First-principles data

At the r2SCAN + Landauer transport level, the fcc Cu(111) / fcc Rh(111) interface (energetically preferred of 3 small samples, layers given bottom to top with 13 and 12 surface cells, strained no more than 1.1%, upper close-packed rows at 16° to the lower, approx. 50% of atoms randomly exchanged between the two atomic layers at the interface) (remark: this method missed its lab check on sharp joins of pure metals; the mixing is imposed, and needn't be stable; it has moments that may be an artifact) shows an areal resistance of 0.702 fΩ m², a R̄ (incident from bottom Cu) of 34.6 %, a mean electron reflectance for downward incidence from the upper Rh of 67.6 % and a Landauer conductance divided by cross-sectional area of 0.7278 ×10¹⁵ S/m².
At the LAK + Landauer transport level, the Σ57 (227)[1-10] symmetric tilt grain boundary in bcc W (remark: the same calculation in r2SCAN missed its lab check) shows an areal resistance of 1.64 fΩ m², an electron reflection coefficient R (mean) of 55.4 % and a Landauer conductance divided by cross-sectional area of 0.3376 ×10¹⁵ S/m².
At the LAK + Landauer transport level, the Σ3 (7 7 -11)/(-5 -5 13)[1-10] asymmetric tilt grain boundary in fcc Ir (remark: the same calculation in r2SCAN missed its lab check) shows an areal resistance of 0.664 fΩ m², an electron reflection coefficient R (mean), (7 7 -11) side incidence of 55.6 %, an electron reflection coefficient R (mean), (-5 -5 13) side incidence of 57.3 % and a Landauer conductance divided by cross-sectional area of 0.8497 ×10¹⁵ S/m².
At the PBEsol+SOC + Landauer transport level, the [1-10] Σ3 asymmetric tilt GB of face-centered cubic Au, boundary plane (55-7)/(-1-13) (remark: the same calculation in r2SCAN missed its lab check; a lower structure may exist; may depend on the cell's size) shows an areal resistance of 0.285 fΩ m², an electron reflection coefficient R (mean), (55-7) side incidence of 18.4 %, an electron reflection coefficient R (mean), (-1-13) side incidence of 21.1 % and a Landauer conductance divided by cross-sectional area of 0.6922 ×10¹⁵ S/m².
At the PBEsol+SOC + Landauer transport level, the N-terminated rock-salt TaN(111) / bcc W(110) junction (bottom layer named first, 5:6 surface-cell coincidence, residual strain ≤ 1%, close-packed rows at 19° to those of the preceding crystal) (remark: the same calculation in r2SCAN missed its lab check on sharp joins of pure metals; an idealized interface) shows an areal resistance of 2.09 fΩ m², an avg. electron reflectance as seen from the bottom TaN side of 79.3 %, a mean electron reflectance for downward incidence from the upper W of 56.9 % and a Landauer conductance divided by cross-sectional area of 0.3258 ×10¹⁵ S/m².
According to LAK + Landauer transport, the Σ59 (7-13)[11-2] symmetric tilt grain boundary in rock-salt TiC (remark: the same calculation in r2SCAN missed its lab check on pure metals' clean boundaries) has an areal resistance of 25.2 fΩ m², an electron reflection coefficient R (mean) of 89.1 % and a Landauer conductance divided by cross-sectional area of 0.03529 ×10¹⁵ S/m².
According to LAK + Landauer transport, the Σ31 (7-32)[11-2] symmetric tilt grain boundary in bcc Ta (remark: the same calculation in r2SCAN missed its lab check) has an areal resistance of 0.715 fΩ m², an electron reflection coefficient R (mean) of 54.2 % and a Landauer conductance divided by cross-sectional area of 0.7582 ×10¹⁵ S/m².
According to r2SCAN + Landauer transport, bcc-W(110)/W2N/bcc-W(110) with a roughly 10 Å melt-quenched W2N layer (lowest-energy structure of 3 small-cell samples, stack written from bottom to top, close-packed directions parallel) (remark: this method missed its lab check on sharp joins of pure metals; a learned potential made the glass; the film has reacted with the leads) has an areal resistance of 4.05 fΩ m², an electron reflection coefficient R (mean) of 76.4 % and a Landauer conductance divided by cross-sectional area of 0.1888 ×10¹⁵ S/m².
At the r2SCAN + Landauer transport level, the (31-43) twin interface in hcp Os (remark: this method missed its lab check) shows an areal resistance of 0.929 fΩ m², an electron reflection coefficient R (mean) of 55.0 % and a Landauer conductance divided by cross-sectional area of 0.5920 ×10¹⁵ S/m².
According to LAK + Landauer transport, the Σ7 (111) twist grain boundary in fcc Ag (remark: the same calculation in r2SCAN missed its lab check) has an areal resistance of 0.0825 fΩ m², an electron reflection coefficient R (mean) of 6.69 % and a Landauer conductance divided by cross-sectional area of 0.8100 ×10¹⁵ S/m².
According to LAK + Landauer transport, the Σ27 (115)[1-10] symmetric tilt grain boundary in rock-salt HfN (remark: the same calculation in r2SCAN missed its lab check on pure metals' clean boundaries) has an areal resistance of 2.19 fΩ m², an electron reflection coefficient R (mean) of 70.6 % and a Landauer conductance divided by cross-sectional area of 0.3224 ×10¹⁵ S/m².
According to PBEsol + Landauer transport, the asymmetric 88° (9 2 -1)/(-4 3 -19) interface in a bicrystal of C11b WSi2 (remark: the same calculation in r2SCAN missed its lab check on pure metals' clean boundaries; a form of nearly equal energy has another resistance; sensitive to the cell, as the crystal has few channels) has an areal resistance of 20.0 fΩ m², an electron reflection coefficient R (mean), (9 2 -1) side incidence of 72.7 %, an electron reflection coefficient R (mean), (-4 3 -19) side incidence of 77.8 % and a Landauer conductance divided by cross-sectional area of 0.03771 ×10¹⁵ S/m².
At the LAK + Landauer transport level, the Σ35 (513)[11-2] symmetric tilt grain boundary in rock-salt TiN (remark: the same calculation in r2SCAN missed its lab check on pure metals' clean boundaries) shows an areal resistance of 0.987 fΩ m², an electron reflection coefficient R (mean) of 55.4 % and a Landauer conductance divided by cross-sectional area of 0.5608 ×10¹⁵ S/m².
According to r2SCAN + Landauer transport, the Σ21 (111) twist grain boundary in fcc Cu (remark: this method missed its lab check) has an areal resistance of 0.101 fΩ m², an electron reflection coefficient R (mean) of 10.1 % and a Landauer conductance divided by cross-sectional area of 1.002 ×10¹⁵ S/m².
According to r2SCAN + Landauer transport, the C11b MoSi2(110) / 7 atomic planes of Ti-terminated rock-salt TiN(111) / C11b MoSi2(110) junction (listed from the bottom up, matched at 3:7:3 surface cells, strained by up to 0.8%, each crystal's close-packed rows turned from the last one's by 19° then 19°) (remark: this method missed its lab check on sharp joins of pure metals; an idealized interface; sensitive to the cell, as the crystal has few channels) has an areal resistance of 10.8 fΩ m², an electron reflection coefficient R (mean) of 54.9 % and a Landauer conductance divided by cross-sectional area of 0.05064 ×10¹⁵ S/m².
According to PBEsol + Landauer transport, the Σ3 (112)[1-10] symmetric tilt grain boundary in fluorite NiSi2 (remark: the same calculation in r2SCAN missed its lab check on pure metals' clean boundaries) has an areal resistance of 1.80 fΩ m², an electron reflection coefficient R (mean) of 51.8 % and a Landauer conductance divided by cross-sectional area of 0.2881 ×10¹⁵ S/m².